Calculated properties

compound & space group & method & G_Hill [GPa] & VRH Young's modulus [GPa] & Γ-point frequency of the computational cell's topmost phonon branch [cm-1] & E_mix (ref. MgAgGaSe3 and MgAgGaS3, both Cm) [meV/atom] & Poisson's ratio (Hill) & aggregate compressional wave velocity VP [km/s] \\
\hline
Mg2Ag2Ga2Se3S3 & No. 1 & PET-OMat-S (machine-learned potential) & 17.49 & 47.07 & 365.9 & 4.864 & 0.346 & 4.204 \\